DFT results

At the ωB97M-V//ωB97X-D3(BJ) level, the protonolysis reaction Ga(C$_{2}$H$_{5}$)$_{3}$(g) + HBr(g) → Ga(C$_{2}$H$_{5}$)$_{2}$Br(g) + C$_{2}$H$_{6}$(g) (remark: this method missed its lab check on activation energies) shows an enthalpic barrier at 298 K from infinitely separated reactants along the singlet reaction path of 5.2 kJ mol⁻¹.

According to PBEsol ΔSCF on r2SCAN+rVV10 geometries, a Ni atom (in C3NiO3; bonded to 3 C, and to 3 Pt of the surface) of the adsorbed product of the step Ni(CO)4 → Ni(CO)3* + CO* on bare (111)-oriented platinum surface (adsorbed at an areal density of 0.94/nm²) (remark: not checked against measurements; the program warned about the relaxation's electronic state; the product may have lower forms; less sure for a transition metal in a compound) has a Ni 2p3/2 BE shift from Ni with 4 bonded C neighbors in Ni(CO)$_{4}$ vapor (WF of the adsorbate-free surface added) of -2.67 eV.